Computed values

At the r2SCAN+rVV10 level, alpha-PbO2-type calcium dichloride shows a mean Bader effective charge QB of Ca of 1.61 e and a mean Bader effective charge QB of Cl of -0.81 e.
At the r²SCAN level, CaYCu2Si4 (#38) shows a bulk resistivity times mean free path along the axis where the product is largest of 52.2 ×10⁻¹⁶ Ω m².